{"compound": "initially bare Mo(100), then modified (added Cl: 10.1 per nm²)", "system": "recoil ejection of Cl from the surface, kick along the outward normal to the Cl atom, which has 2 Cl-Mo bonds to the surface and is outermost, 0.79 nm² cell at 0 K, one trajectory after a recoil of 3.985 eV", "method": "r2SCAN molecular dynamics", "chlorine height increase Δh at 13.12 fs [Å]": 0.58, "chlorine height increase Δh at 24.69 fs [Å]": 1.03, "chlorine height increase Δh at 41.26 fs [Å]": 1.56, "chlorine height increase Δh at 57.94 fs [Å]": 2.00, "chlorine height increase Δh at 81.78 fs [Å]": 2.53}
{"compound": "O/Ru(0001) at a coverage of 7.9 atoms/nm²", "system": "recoil ejection of Ru from the surface, outward kick perpendicular to the surface on the Ru atom (9 Ru-Ru plus 2 Ru-O surface bonds, 1.16 Å below the top atom), 0.76 nm² supercell at 0 K", "method": "RPBE on r2SCAN geometries", "remark": "the same calculation in r2SCAN missed its lab check on differences between elements' cohesive energies", "energy required to fully detach neutral Ru without re-optimisation of any atomic positions [eV]": 8.00}
{"compound": "surface-hydroxylated anatase TiO2(001) (4.7 OH_t/nm²)", "system": "Si atom (bonded to 2 N and 2 C) of intact adsorbed SiMe2(NMe2)2, surface coverage 0.78 nm⁻²", "method": "r2SCAN+rVV10", "remark": "the real surface's full reconstruction is left out; at best metastable, as a reacted form is lower", "min. Si-N bond distance [Å]": 1.72, "d_max(Si–N) [Å]": 1.83, "min. Si-C bond distance [Å]": 1.85, "d_max(Si–C) [Å]": 1.86, "height z (z = 0 at the top heavy atom of the adsorbate-free surface) [Å]": 2.0}
{"compound": "titanium silicide TiSi", "space_group": "Pnma", "system": "cobalt replacing titanium", "method": "optB86b-vdW on r2SCAN geometries", "Co site moment, m(Co) [μ_B]": 0}
{"compound": "intermetallic AuAl2", "space_group": "Fm-3m", "system": "freestanding 1.06 nm thick membrane with (110) surface orientation, made, 5 atomic layers thick, [001] transport direction, T = 300 K", "method": "PBEsol on rescaled r2SCAN geometries", "remark": "not checked against measurements", "ballistic electrical conductance per unit width with a rigid -0.2 eV shift of the Fermi level [G₀/nm]": 10.1, "ballistic electrical conductance per unit width with a rigid -0.1 eV shift of the Fermi level [G₀/nm]": 9.93, "ballistic electrical conductance per unit width with a rigid +0.1 eV shift of the Fermi level [G₀/nm]": 8.51, "ballistic electrical conductance per unit width with a rigid +0.2 eV shift of the Fermi level [G₀/nm]": 7.94}
{"compound": "the gas-phase dissociative electron attachment e⁻ + BCl2(dmp) → BCl2 + dmp⁻", "system": "dmp: 3-dimethylaminopropyl", "method": "CCSD(T)//ωB97X-D3(BJ)", "remark": "not checked against measurements", "thermochemical onset at 0 K [eV]": 5.42}
{"compound": "diamond (C)", "system": "substitutional platinum atom, charge -2, spin 1, about C3v symmetry, nucleus: C with 4 C at 1.54 to 1.56 Å, 2.98 Å from the atom with the most spin, mean of 3 alike", "method": "HSE06", "remark": "the ground state is unsure", "smallest-magnitude principal value of the ¹³C hyperfine tensor [MHz]": 5.15, "¹³C hyperfine principal value A2 (intermediate in magnitude) [MHz]": 6.44, "largest-magnitude principal value of the ¹³C hyperfine tensor [MHz]": 6.72, "core polarisation term of the ¹³C isotropic HFCC [MHz]": -0.84}
{"compound": "GaAs (space group F-43m) doped with 3.4×10²⁰ cm⁻³ Zr occupying 1.56% of the Ga sublattice", "system": "periodic dopants in the neutral charge state, lattice vectors of the r2SCAN-relaxed undoped host, spin-orbit effects omitted", "method": "LAK on r2SCAN geometries", "remark": "not checked against measurements", "ε̄_d(min) − EV of the Zr d level in the conduction band, minority spin [eV]": 2.07, "bottom of the minority-spin Zr d level in the conduction band above the valence band edge [eV]": 1.91, "top of the minority-spin Zr d-derived conduction-band states, measured from the valence band maximum [eV]": 2.21, "degree of filling of the minority-spin zirconium d impurity level lying in the conduction band [%]": 0.0, "share on Zr of the minority-spin Zr d level in the conduction band [%]": 48}
{"compound": "clean (110)-oriented InSb surface", "system": "reaction H2O(g) → OH* + H* (dissociative adsorption; OH goes to the In atom and H to the Sb atom) at two bonded surface atoms (bare In and bare Sb), 1.80 nm² slab cell", "method": "rev-vdW-DF2//r2SCAN+rVV10", "remark": "r2SCAN+rVV10 missed its lab check on barriers", "Ea (relative to the adsorbed state) [eV]": 1.52, "transition state energy with respect to the isolated reactants [eV]": 0.90, "reverse reaction barrier [eV]": 0.46}
{"compound": "amorphous In-Zn mixed oxide with a molar In-to-Zn ratio of 1:2", "system": "O atom (bonded to 4 Zn; 2.78 Å from the defect) at interstitial H (charge -1; as H on metal; nearest metals Zn at 1.6 Å, In at 1.9 Å, Zn at 2.1 Å, Zn at 2.6 Å and Zn at 3.2 Å)", "method": "LAK on r2SCAN geometries", "remark": "such values missed their lab check; a learned potential made the glass; usually not the lowest form at this charge", "oxygen-17 quadrupolar coupling C_Q [MHz]": 1.68}
{"compound": "4H-SiC", "space_group": "P63mc", "system": "gallium replacing silicon paired with a missing silicon atom, both defect sites at hexagonal (h) Si positions, net magnetization 2 μB in charge state -1 and 3 μB in charge state -2", "method": "HSE06", "remark": "the same atoms are lower as another defect; the spin is unsure; may be a broken-symmetry spin state; the pair isn't bound at some charges", "ΔQ (-1/-2) [amu^½ Å]": 0.66, "max. atomic displacement, -1/-2 [Å]": 0.06}
{"compound": "monoclinic ZrO2", "space_group": "P21/c", "system": "Cl on O's site, charge +3, on the O site with 3 Zr at 2.05 to 2.16 Å", "method": "r2SCAN", "remark": "metastable, as the same atoms form a lower defect", "net Bader charge of one oxygen atom located 2.8 Å from the centre of the defect [e]": -1.34, "net Bader charge of one zirconium atom located 2.8 Å from the centre of the defect [e]": 2.64, "average net Bader charge of 2 oxygen atoms at a distance of 2.9 Å from the defect centre [e]": -1.33, "net Bader charge of one oxygen atom located 3.0 Å from the centre of the defect [e]": -1.35, "net Bader charge of one oxygen atom located 3.2 Å from the centre of the defect [e]": -1.35, "net Bader charge of one zirconium atom located 3.2 Å from the centre of the defect [e]": 2.66}